First-principles data

3-hexyne adsorbed on TiN(111) ending in a complete oxygen layer at the would-be nitrogen sites, with every third O atom bonded to H (0.93 nm² cell) was studied in optB88-vdW//r2SCAN+rVV10 (remark: not checked against measurements), where its adsorption energy for molecular (undissociated) adsorption, negative if favourable equals -0.98 eV.

gas-phase WCl5⁺ production via e⁻ + WCl5(AsH3) → WCl5⁺ + AsH3 + 2e⁻ was studied in PBE0-D3(BJ)//ωB97X-D3(BJ) (remark: not checked against measurements), where its thermochemical threshold at 0 K equals 9.11 eV.

Within RPBE + dilute-defect thermodynamics, Si on the Pd site (Si_{Pd}) in orthorhombic PdSi (space group #62) (remark: not checked against measurements) is found to have a low-T effective defect formation energy, E_f^eff, for the on-stoichiometry crystal of 1.19 eV.

the reaction SiBrN(CH3)2* → SiN(CH3)2* + Br* on Si-terminated tetragonal WSi2(112) was studied in rev-vdW-DF2, where its r(Si···Br) of the scissile bond in the transition structure equals 2.48 Å, its magnitude of the imaginary vibrational wavenumber at the saddle point, slab kept rigid equals 52 cm^-1, its q_Bader(ads) at the TS equals -0.55 e and its zero-point energy correction to the forward activation energy equals -0.02 eV.

Within rev-vdW-DF2, substitutional defect Co_Se in an unsupported 2H-MoSe2 sheet one monolayer thick (remark: such values missed their lab check) is found to have a trap level Et − Ev (0/+1) of 0.00 eV, a trap depth Ec − Et (0/+1) of 1.49 eV and an ε(+1/0) vs. vacuum of -5.53 eV.

Within r2SCAN on HSE06 geometries, interstitial N (N_{i}) in baddeleyite (ZrO2) (charge +2, spin 1/2, about C1 symmetry, nucleus: Zr with 7 O at 2.04 to 2.46 Å, 3.3 Å from the atom with the most spin) is found to have a ⁹¹Zr nuclear quadrupole coupling constant (NQCC) of -40.0 MHz and a local spin population from Voronoi analysis of 0.009 electrons.

Within LAK on r2SCAN geometries, an O atom (bonded to 2 In and 1 Ga; 3.06 Å from the defect) at an O vacancy holding one H (charge +1; as H on metal; the missing O was bonded to 2 In and 1 Ga; nearest metals In at 1.9 Å, In at 2.1 Å, Ga at 2.6 Å, Ga at 3.1 Å and Ga at 3.3 Å) in a-In-Ga-O (cation ratio In:Ga = 2:1) (remark: such values missed their lab check; a learned potential made the glass) is found to have a ¹⁷O NMR quadrupolar coupling parameter C_Q of 5.74 MHz.

A Zn atom (bonded to 5 O; 2.72 Å from the defect) at interstitial H (charge +1; as a hydroxyl; nearest metals Ga at 2.3 Å, Zn at 2.4 Å, Ga at 2.5 Å, Zn at 2.7 Å and Ga at 2.9 Å) in amorphous phase of In-Ga-Zn-O with 1:2:1 cation stoichiometry was studied in DFT (r2SCAN) (remark: not checked against measurements; a learned potential made the glass; without the cell's charged background, about 0.2 eV higher per unit of positive charge; with the core hole its sign may differ), where its Zn 1s binding energy shift in the initial-state approximation, relative to the Zn mean in the pristine film equals -0.17 eV and its Zn 1s binding energy shift in the initial-state approximation, relative to the same atom without the defect equals 0.39 eV.

Within DFT (r2SCAN), a Zn atom (bonded to 4 O; 2.43 Å from the defect) at interstitial H (charge +1; as a hydroxyl; nearest metals Zn at 2.4 Å, In at 2.7 Å, In at 2.9 Å, Zn at 2.9 Å and In at 2.9 Å) in amorphous InGaZnO4 (remark: not checked against measurements; a learned potential made the glass; includes a lasting rearrangement of the glass; without the cell's charged background, about 0.2 eV higher per unit of positive charge; with the core hole its sign may differ) is found to have a Zn 1s binding energy shift in the initial-state approximation, relative to the Zn mean in the pristine film of -0.16 eV and a Zn 1s binding energy shift in the initial-state approximation, relative to the same atom without the defect of -0.04 eV.

a zero-bias MIM junction of FE Hf0.5Zr0.5O2(001) (Pca2_1) with Mo(110) on both sides (8 cation planes thick, ordered alloy, bcc Mo strained to fit the film, abrupt single-domain model, polarization counted from cubic fluorite, with 1/2 H added for each outermost cation at its top interface, polarized away from the top interface, at the interface that the polarization points toward) was studied in r2SCAN+rVV10 (remark: not checked against measurements; the film reconstructed here), where its interplanar distance from the film's interfacial cation layer to the nearest electrode plane equals 2.57 Å, its first-layer buckling of the electrode equals 0.29 Å, its electrode Bader charge (half nearest the interface) equals 0.35 e/nm², its mean Bader charge q_Bader of the film's outermost O equals -1.26 e and its maximum height of the film's O atoms above its outermost cation plane equals 1.10 Å.

amorphous HfO2 with 7.5 S-for-O substitutions per nm² on its originally clean surface (1.20 nm² cell) was studied in r2SCAN+rVV10 (remark: a rebuilt layer, which a real surface needn't reach; one patch of a glass that a learned potential made; the slab may be too thin), where its shift of the vacuum level from the unmodified surface, relative to the potential deep in the slab equals 1.10 eV.

Within transition-state theory on rev-vdW-DF2//r2SCAN+rVV10, the reaction SiCl2(g) + H* → SiHCl2* (insertion in a surface bond) at a surface Si atom on hydrogen-covered silicon (110) surface (1.25 nm² cell) (remark: not checked against measurements) is found to have a log10 k (s⁻¹) for barrier crossing from the adsorbed state, 800 °C of 9.0 and a log10 k (s⁻¹) for barrier crossing from the adsorbed state, 1000 °C of 9.5.

Within RPBE on rescaled rev-vdW-DF2 geometries, Mo in place of one Co atom 3.0 Å below the Co/Si-terminated CoSi(100) surface (remark: the same calculation in rev-vdW-DF2 missed its lab check on pure metals; the clean slab may be magnetic) is found to have an E_f(Mo_Co) vs. solid Mo and FM bulk Co of 1.55 eV.

Within RPBE//r2SCAN+rVV10, the reaction N-Hf(C5H5)(NMe2)2* + NH3 + NH3 → N-Hf(C5H5)(NH2)(NMe2)* + HNMe2 + NH3 (co-reactant's ligand exchange; following N-H* + HfCp(NMe2)3 → N-Hf(C5H5)(NMe2)2* + HNMe2; the grafted Hf is bonded to one NH of the surface) on β-Si3N4(0001), surface coverage 6.0 NH2 nm⁻² and 6.0 NH nm⁻² (1.50 nm² cell) (remark: r2SCAN+rVV10 missed its lab check on barriers) is found to have an Ea (relative to the adsorbed state) of 1.24 eV, a relative energy of the transition state (zero = separated reactants) of 1.18 eV and an energy barrier of the reverse surface reaction, from adsorbed products of 0.59 eV.

Within optB88-vdW//rev-vdW-DF2, AlH(CH3) adsorbed on Al-terminated RuAl(100) precovered with 16.7 O per nm² (1.07 nm² cell) (remark: the same calculation in rev-vdW-DF2 missed its lab check on clean surfaces; the surface itself rearranges; the layer rearranges into a lower form than its reference; an adsorbed state may be short-lived) is found to have a formation energy relative to Al(s) and CH4(g) of -2.83 eV.

Within B3LYP-D4/C-PCM with 12 explicit outer waters, the [InCl(H2O)5]²⁺ complex in water (octahedral, singlet) is found to have an average indium–chlorine bond length of 2.446 Å, an average In–OH₂ bond length of 2.227 Å, a total number of HBs donated to the outer solvating waters of 10 and a number of HOH···solute hydrogen bonds from the outer waters of 2.

the gas-phase reaction Ir(acac)(cod) + H2 → IrH(cod) + Hacac (acac: acetylacetonato, cod: 1,5-cyclooctadiene) was studied in CCSD(T)//PBE0-D3(BJ) (remark: not checked against measurements), where its reaction enthalpy at 298 K equals 198.2 kJ/mol.

Zn and Sn co-doped wurtzite AlN (8.33% and 8.33% of cation sites, respectively) (stress-free, one quasi-random Al40Zn4Sn4N48 cell) was studied in hybrid DFT (HSE06) (remark: the same calculation in r2SCAN+rVV10 missed its lab check), where its ε∞ perpendicular to c equals 4.43 and its out-of-plane optical dielectric constant (parallel to c) equals 4.65.

Within DFT-PBEsol, cubic InAs (space group #216) (in tension along [100], other stresses relaxed) is found to have a tensile Cauchy stress σ at a strain of 30% of 13.3 GPa and a tensile Cauchy stress σ at a strain of 32.5% of 13.0 GPa.

Within LAK, InMo6Se8 Chevrel phase (r2SCAN structure) is found to have a mean Fermi velocity vF of 1.77 ×10⁵ m/s.

Zr-Si divacancy in orthorhombic ZrSi (space group #63) was studied in RPBE + transition-state theory with r2SCAN vibrations (remark: the same calculation in r2SCAN missed its lab check on diffusion in compounds), where its log10 Dd ∥ c (defect diffusivity in cm²/s, T = 300 °C) equals -18.2.

The A step (close-packed, with a square microfacet) on the (111) surface of CoSi2 (fluorite structure, unreconstructed, terrace ending in a whole Si-Co-Si layer, one layer high, from the vicinal (335) surface with terraces 11.9 Å wide, lowest-energy edge termination in PBEsol at midway chemical potentials, whose least coordinated atom is Si with 5 neighbours, with 1 more Si atom per period than the crystal and its terraces would have) was studied in DFT-PBEsol (remark: such dipoles came out smaller than the few measured ones), where its step dipole moment per repeat unit (positive when it reduces the work function) equals 0.264 D.

Within PBE0-D3(BJ)//ωB97X-D3(BJ), the gas-phase ion-pair formation e⁻ + MoBr(CO)2 → Mo(CO)2⁺ + Br⁻ + e⁻ (remark: not checked against measurements; a ground state's spin is unsure) is found to have a thermochemical threshold at 0 K of 7.56 eV.

tetragonal CuAl2 (space group #140) was studied in RPBE on rescaled r2SCAN geometries (remark: not checked against measurements), where its area-normalized bulk ballistic conductance G_bal/A along [110] at 300 K equals 0.882 ×10¹⁵ S/m².